F/a-HfO2 at 6.7 F atoms nm⁻², Cl atom (bonded to Zr, and to Hf of the surface; one of 2 alike) of intact adsorbed ZrCl4, coverage 0.84 per nm² by PBEsol ΔSCF on r2SCAN+rVV10 geometries (remark: not checked against measurements; one small patch, and a learned potential made the glass; the surface is metastable, as it has a lower form; a bond of the surface opens) -> Cl 2p3/2 binding energy shift relative to Cl bonded to Zr in gas-phase ZrCl4 -1.13 eV
interstitial Co in PSG, P/Si = 0.125, charge +1, mean over cells by r2SCAN+rVV10 on r2SCAN geometries (remark: not checked against measurements; the glass is a bond-switching model) -> diffusion barrier for 10 Å of travel starting at the global-minimum site 1.05 eV
4H-silicon carbide, complex formed by scandium substituting for silicon and a carbon vacancy defect, 4H polytype, charge 0, spin 1/2, on the hexagonal site of C and the quasi-cubic site of Si, about Cs symmetry, nucleus: C with 4 Si at 1.88 to 1.92 Å and 1 Sc at 2.91 Å, 1.88 Å from the atom with the most spin by HSE06 hybrid DFT -> isotropic ¹³C hyperfine coupling constant 37.3 MHz, anisotropic ¹³C HFC A_aniso (A∥ = A_iso + 2A_aniso) 6.53 MHz, ∫(ρ↑ − ρ↓) dV over the atom's Voronoi cell 0.069 electrons, local s-channel spin population (PAW-sphere projection) 0.006 electrons, N_p↑ − N_p↓ in the atom's PAW sphere 0.033 electrons
amorphous ternary oxide containing gallium and zinc in a mole ratio of 1 to 2, O atom (bonded to 1 Ga and 3 Zn; 2.74 Å from the defect) at interstitial H (charge -1; as H on metal; nearest metals Zn at 1.6 Å, Zn at 2.0 Å, Zn at 2.4 Å, Ga at 2.5 Å and Ga at 2.9 Å) by r2SCAN meta-GGA (remark: such values missed their lab check; a learned potential made the glass; usually not the lowest form at this charge; includes a lasting rearrangement of the glass) -> nuclear quadrupole coupling constant C_Q of ¹⁷O -2.51 MHz, asymmetry η_Q of the quadrupole coupling tensor 0.44
2-atom Fe cluster on the clean buckled-dimer Si(100)-p(2×2) surface, lowest flat-lying form by r2SCAN+rVV10 -> shortest Fe-Fe distance in the cluster 2.37 Å, distance to the nearest surface Si atom 2.31 Å, Bader charge transfer from the cluster to the support (positive when the cluster loses electrons) 0.64 e, cluster net spin magnetic moment from Hirshfeld analysis 6.5 Bohr magnetons, adhesion energy of the cluster to the support, without cluster relaxation energy (positive = attractive) 5.89 eV
cubic diamond (carbon), substitutional cobalt impurity, net spin 2 μB at charge -1 and 3 μB at charge -2 by DD-r2SCAN (remark: such values missed their lab check) -> vertical PL energy, conduction band electron captured by the defect at q = -1 0.76 eV, E_opt (vertical), electron photoionization to the conduction band from charge -2 1.20 eV, vertical emission energy for radiative hole capture at charge state -2 4.38 eV, vertical optical ionization energy, hole to the valence band, initial charge state -1 4.83 eV
TiAl (P4/mmm), Br trapped at a vacancy of Ti, Br next to 4 Ti and 8 Al by RPBE on rescaled r2SCAN geometries (remark: not checked against measurements; run without spin, though r2SCAN would give the crystal moments) -> binding energy E_b between the vacancy and the Br interstitial (zero-point vibrations omitted, positive if binding is favourable) 3.38 eV, E_b(Br–vacancy) for interstitial Br (positive = bound, incl. r²SCAN ZPE) 3.40 eV
NH-terminated TiN(111) (1 ML of NH on the sites of the next N layer), C atom (in C9H21O3Ti; bonded to H, O and 2 C; one of 3 alike) of the adsorbed product of the step N-H* + Ti(OiPr)4 → N-Ti(OiPr)3* + iPrOH, coverage 1.08 per nm² by RPBE ΔSCF on r2SCAN+rVV10 geometries (remark: not checked against measurements; an idealized termination; the product may have lower forms; the hole is probably overscreened in this small cell) -> core-level C 1s binding-energy shift (relative to C bonded to H, O and 2 C in gaseous Ti(OiPr)4, after adding the adsorbate-free surface's work function) -1.54 eV
OH-terminated β-Ga2O3(010) with 5.8 terminal OH/nm² plus 5.8 bridging OH/nm², reaction O-SnMe3* + H2O → O-SnMe2(OH)* + CH4 (co-reactant's ligand exchange; following O-H* + SnMe4 → O-SnMe3* + CH4; the grafted Sn is bonded to one O of the surface), 1.37 nm² cell by transition-state theory on rev-vdW-DF2//r2SCAN+rVV10 (remark: r2SCAN+rVV10 missed its lab check on barriers) -> log₁₀ of the rate of crossing the barrier from the gas, per free site, in s⁻¹, at p = 1 Torr and T = 100 °C -5.9, log₁₀ of the rate of crossing the barrier from the gas, per free site, in s⁻¹, at p = 1 Torr and T = 200 °C -4.5, log₁₀ of the rate of crossing the barrier from the gas, per free site, in s⁻¹, at p = 1 Torr and T = 300 °C -3.6, log₁₀ of the rate of crossing the barrier from the gas, per free site, in s⁻¹, at p = 1 Torr and T = 400 °C -2.9, log10[k(100 °C)/s⁻¹], starting from the adsorbed state -4.4, log10[k(200 °C)/s⁻¹], starting from the adsorbed state -0.9
reaction Si3H8* → SiH3SiH2SiH2* + H* on Si-terminated tetragonal MoSi2(112) precovered with 1.8 C6H6 per nm², 1.65 nm² cell by harmonic transition-state theory on rev-vdW-DF2 (remark: this method missed its lab check on clean surfaces' barriers; any barrier to entering the layer is left out) -> log10 γ (reaction probability per gas-phase collision with the surface, no blocking by the layer, 300 °C) -5.0
bare θ-TaN(0001), ending in Ta, O atom (in CH2O; bonded to H and C, and to Ta of the surface) of reacted HCOOH (split into CH2O (on Ta) and O (on Ta)), coverage 1.12 per nm² by PBEsol ΔSCF on r2SCAN+rVV10 geometries (remark: not checked against measurements; the surface is metastable, as it has a lower form; other products may be lower) -> O 1s BE shift (adsorbate-free surface WF added, ref. O bound to H and C in HCOOH gas) -2.83 eV
reaction SiH3N(CH3)2* → N(CH3)2* + SiH3* on Si-terminated MnP-type RhSi(011) (axes b < a < c) precovered with 10.1 F per nm², 1.58 nm² cell by harmonic transition-state theory on optB88-vdW//rev-vdW-DF2 (remark: the same calculation in rev-vdW-DF2 missed its lab check on clean surfaces' barriers; the surface itself rearranges; the layer rearranges into a lower form than its reference; it may split as it lands; the layer has a lower arrangement that the search missed; the barrier may be far too high, as the path may not begin at the reactant's lowest pose; counts from the reactant's rearranged layer; the top may be too high, as its layer is in a higher form than the reactant's; may include a further rebuilding of the surface; only an estimate, as no saddle converged; may be too fast, as any rise to the separated fragments isn't counted; further bonds break past the saddle) -> log10 k_f(200 °C) in s⁻¹ 8.6, log10 k_f(300 °C) in s⁻¹ 9.1, log10 k_f(400 °C) in s⁻¹ 9.5
bare MgO(100), Cl atom (in Cl3Si; bonded to Si, and to Mg of the surface; Cl-Si 2.19 Å, Cl-surface Mg 2.67 Å; one of 2 alike) of the adsorbed product of the step Si2Cl6 → SiCl3* + SiCl3* (SiCl3 = trichlorosilyl), coverage 0.71 per nm² by r2SCAN+rVV10 (remark: the product may have lower forms) -> height above the topmost non-hydrogen atom of the adsorbate-free surface 2.7 Å
zirconium (P63/mmc), substitutional chromium impurity by r2SCAN meta-GGA -> atomic magnetic moment of chromium 3.66 Bohr magnetons, defect relaxation volume -7.3 Å3, closest Cr-Zr contact 3.13 Å
amorphous InGaZnO_x (In/Ga/Zn molar ratio 1/1/4), hydroxyl's H at interstitial H (charge +1) by r2SCAN meta-GGA (remark: such values missed their lab check, which had only other elements; a learned potential made the glass; most sites include a lasting rearrangement of the glass) -> mean abs(C_Q) for ²H over 23 sites 0.225 MHz, lower end of the range of ²H C_Q magnitudes at 23 sites 0.165 MHz, upper end of the range of ²H C_Q magnitudes at 23 sites 0.297 MHz, 1σ spread in the magnitude of C_Q(²H) across 23 sites 0.036 MHz, avg. absolute ²H QCC (C_Q, 4 sites, attached O bonded to 1 Ga + 2 Zn) 0.207 MHz, avg. absolute ²H QCC (C_Q, 6 sites, attached O bonded to 1 In + 2 Zn) 0.217 MHz
Si3N4 on the polar planes of GaN, Si atom (bonded to 4 N at 1.69 to 1.81 Å; 1.7 Å from the defect's centre; 3.0 Å into the amorphous Si3N4 from the interface at the N face (000-1) of GaN) at an N vacancy (charge +3; 4.0 Å into the amorphous Si3N4 from the interface at the N face (000-1) of GaN) in a stack by r2SCAN ΔSCF on HSE06 geometries (remark: atoms' shifts narrowly missed their lab check; one small model of the interface; the frozen core made Si's shifts 12% too large in test molecules) -> Si 2p XPS peak shift toward higher binding energy from the average position inside the amorphous Si3N4 before the defect is introduced 1.06 eV
hexagonal molybdenum ditelluride, cadmium substituting for molybdenum by r2SCAN+rVV10 with HSE06 band edges (remark: such peaks were too low in GaN) -> luminescence peak if a centre of charge -1 captures a hole radiatively 0.53 eV
amorphous In2O3, In atom (bonded to 5 O and 1 H; to 5 O without the defect; 2.02 Å from the defect) at an O vacancy holding one H (charge +1; as H on metal; the missing O was bonded to 4 In; nearest metals In at 2.3 Å, In at 2.4 Å, In at 2.5 Å, In at 2.5 Å and In at 3.0 Å) by LAK on r2SCAN geometries (remark: such values missed their lab check, which had only other elements; a learned potential made the glass; the sign means little, as η is near 1) -> C_Q(¹¹⁵In) -96 MHz
wurtzite-type Ga0.67Sc0.33N(0001) capacitor with N-terminated VN(111) electrodes at zero bias, 8 cation planes thick, ordered alloy with zigzag chains of the rarer cation, rock-salt VN strained to fit the film, abrupt single-domain model by r2SCAN+rVV10 (remark: not checked against measurements; an electrode reconstructed) -> internal electric field along the film normal (positive along the polarization) -2.0 MV/cm
In DB (neighbors: 2 P, 1 O) near the Al2O3/InP(001) interface (In-terminated InP), 0.4 Å into the InP from interface 2, the lower cation-terminated (001) face of InP against Al2O3, total charge 0, reaction: In-H + H2O → In-OH + H2 by r2SCAN+rVV10 (remark: one path at one site in one model; an end point may not be fully relaxed; not checked against measurements) -> relative energy of the transition structure (zero: neutral passivated defect alone + gaseous H2O) 0.02 eV, FS energy vs. lone neutral passivated center and H2O(g) -1.21 eV
WOF3_ad on the Si termination of tetragonal WSi2(112) already bearing O adatoms at an areal density of 12.1 nm⁻², 1.24 nm² cell by rev-vdW-DF2 (remark: this method missed its lab check on clean surfaces; the surface itself rearranges; the layer rearranges into a higher form than its reference, and a lower one may exist; an adsorbed state may be short-lived; may include a further rebuilding of the surface) -> ΔE_ads relative to the clean surface (positive = weaker adsorption) 1.61 eV
freestanding 2H-WS2 (monolayer, 2% biaxial tensile strain) with one adsorbed Au atom by HSE06 hybrid DFT (remark: such values missed their lab check) -> (0/1+) thermodynamic transition level above the valence band edge 0.45 eV, (0/1+) thermodynamic transition level below the conduction band edge 1.43 eV, CTL (+1/0) w.r.t. vacuum -5.58 eV
individual cobalt atom on a bare (010)-oriented alpha-MoO3 substrate, unreacted with the surface by r2SCAN+rVV10 (remark: this method missed its lab check; an atom lies within the surface) -> adsorption energy relative to the isolated gas-phase atom (positive = exothermic) 4.48 eV
C2H5OH* on an otherwise adsorbate-free Nb(110) facet, coverage 0.81 per nm², intact by vdW-DF2 (remark: the same calculation in r2SCAN+rVV10 missed its lab check; at best metastable, as a reacted form is lower in r2SCAN+rVV10) -> adsorption energy E_ads (negative = exothermic) -0.77 eV
Ga vacancy near the Al2SiO5/GaN(0001) interface, 6.1 Å into the GaN from interface 1, the Ga face, (0001), of GaN against Al2SiO5, at a site bonded to 4 N, Fermi level at the VBM of GaN, against α-Ga by HISS (remark: one site in one model; a hybrid's energy for a metal is a doubtful reference; not checked against measurements) -> E_form(q = 0) 7.94 eV, E_form(q = -1) 9.68 eV, E_form(q = -2) 11.91 eV, E_form(q = -3) 14.53 eV
SnSSe/ZrSe2 heterobilayer (SnSSe on top, ordered S-Sn-Se from the bottom) at the midpoint between the AbC AcB and AbC BaC stackings, sites lettered from the bottom, anions in capitals, strained to a common lattice by r2SCAN+rVV10 (remark: not checked against measurements) -> energy measured from that of the AbC AcB stacking sequence 20.53 meV per unit cell, interlayer spacing d (between the facing atomic planes) 3.191 Å, out-of-plane potential difference (top minus bottom, in vacuum) 288.2 mV
hydroxylated monoclinic ZrO2(001), with 7.5 bridging OH per nm², reaction O-H* + O-Ta(NMe2)4* → (O)2Ta(NMe2)3* + HNMe2 (later ligand exchange; following O-H* + Ta(NMe2)5 → O-Ta(NMe2)4* + HNMe2; the grafted Ta is bonded to two O of the surface), 1.07 nm² cell by rev-vdW-DF2//r2SCAN+rVV10 (remark: not checked against measurements) -> reaction energy to the separated products, at the best site found 0.52 eV, energy of reaction to the adsorbed products, without desorption -0.54 eV
zinc-blende GaP (F-43m), Cl on P's site, charge 0, atom: Cl with 4 Ga at 2.37 to 2.90 Å, part of the defect by r2SCAN meta-GGA -> ground-state Bader charge of Cl -0.65 e
HZO (Pc), complex formed by tantalum substituting for hafnium and the hydrogen interstitial, net spin 0 μB at charge -2 and 1 μB at charge -3 by DD-r2SCAN -> (3-/2-) thermodynamic transition level above the valence band edge 5.51 eV, (3-/2-) thermodynamic transition level below the conduction band edge 0.82 eV
C penetration TS at Al3Ta(110) (Al-terminated), 1.4 C atoms/nm², between its most stable site up to 2.15 Å deep and that 2.15 to 5 Å deep by rev-vdW-DF2 (remark: a whole plane shifted sideways, so it may depend on the slab's size) -> largest atomic displacement in the host lattice 0.49 Å, energy cost of distorting the host lattice 1.54 eV
unsupported 6-cation-layer Hf0.5Zr0.5O2 (001) slab cleaved from the monoclinic P21/c phase, Hf and Zr in alternate planes, 2×1 cell, bare, doped with 1 Ba for Hf and 1 O vacancy per 53 Å² cell, dopants in the outermost cation layer at the face with the lower vacuum level before doping by r2SCAN on r2SCAN+rVV10 geometries (remark: not checked against measurements; includes a lasting rearrangement of the host) -> Ba solution energy with rock-salt BaO as the Ba source and monoclinic HfO2 as the sink -1.702 eV per Ba, Δ(ΔE_vac) on doping (higher minus lower vacuum-level face of the undoped film) 1.79 eV
gas-phase ion-pair formation e⁻ + As(NHMe)3 → As(NHMe)2⁻ + NHMe⁺ (rearranged) + e⁻ by r2SCAN-D4//ωB97X-D3(BJ) (remark: not checked against measurements) -> 0 K thermochemical threshold energy 7.99 eV